Computed values

With r²SCAN, we obtain for Ni5ZnS (P4/mmm) a nearest-neighbour Ni–S distance of 2.21 angstrom and a nearest-neighbour Ni–Zn distance of 2.51 angstrom.
With r²SCAN, we obtain for Ta3V2Ru (P4/mmm) a ΔHf of -0.23 eV atom⁻¹.
Calculations on Cd1 Cl2 F1 K1 (P2_1/m, monoclinic) with r2SCAN+rVV10 yield a calculated VBM–CBM gap of 4.29 eV.
Calculations on In3AlSb4 (P-43m) with r2SCAN+rVV10 yield a band-gap shift per unit pressure of 138 meV/GPa, a calculated band gap volume deformation potential of -6.73 eV, a calculated aV (lowest direct gap) of -6.73 eV and a modulus of hydrostatic compression of 48.7 GPa.
Calculations on Cs2PbCo3F12 (P-1) with r2SCAN+U yield a n(Co 3d) per atom summed over filled states of 6.8, a VBM-referenced center of mass of the occupied Co 3d partial DOS of -4.85 eV, a n(F 2p) per atom summed over filled states of 5.7 and a VBM-referenced center of mass of the occupied F 2p partial DOS of -4.04 eV.
With r²SCAN, we obtain for the iron uranium selenide FeU2Se5 (C2/c, monoclinic) an electron effective mass at 10° from the normal to the ab plane of 6.6 m_0, an effective mass of electrons at an angle of 10° to the crystallographic a axis of 12 m_0 and an effective mass of electrons along the crystallographic b axis of 23 m_0.
Calculations on Cu2In2Se3S (C2) with r2SCAN+SOC yield a r2SCAN+SOC band gap of 0.13 eV. In experiments on CuInS0.5Se1.5 (alloy, I-42d), the band gap is 1.0 eV (film, spray pyrolysis).
Calculations on the palladium gold antimonide Pd5AuSb (P4/mmm, tetragonal) with r²SCAN yield a ħω_p (intraband, unscreened) of 5.86 eV, a minimum Drude plasma frequency over polarization directions of 5.59 eV, an energy of the lowest plasmon mode of 22.29 eV, a LSPR quality factor −ε′/ε″ (λ = 633 nm) of 0.45, a percentage of solar radiation absorbed by an opaque slab of 35 % and a daylight transmittance of a 10 nm film of 28 %.
Calculations on Cu1 Na5 O2 S1 (P4/mmm, tetragonal) with r²SCAN yield an effective mass of electrons in the (001) plane of 0.77 m_0 and an electron mass parallel to the c-axis of 0.51 m_0.
With r²SCAN, we obtain for La1 O6 Rh1 Sb1 (P312, trigonal) a zz component of the Sb electric-field-gradient tensor in its principal axis system of 7.32 ×10²¹ V/m², a η of the EFG at Sb of 0.16, a magnitude of the Sb quadrupole coupling constant of 96.0 MHz, a highest NQR transition frequency for Sb of 28.7 MHz, a zz component of the O electric-field-gradient tensor in its principal axis system of -9.69 ×10²¹ V/m² and a η of the EFG at O of 0.57.
Calculations on the yttrium copper silicide YCu4Si2 (Cmmm, orthorhombic) with r²SCAN (remark: metallic, and in good metals electrons carry most of the heat) yield a Pugh's ductility index (B/G) of 1.94, a longitudinal acoustic velocity of 5.81 km/s, a sound velocity vT (shear mode) of 3.21 km/s, a mean acoustic wave velocity of 3.58 km/s, a θD of 437 K and a κ_min of 1.1 W m⁻¹ K⁻¹.
With r²SCAN, we obtain for the radium strontium fluoride RaSrF4 (I4_1/amd, tetragonal) a me* of 0.48 m_0.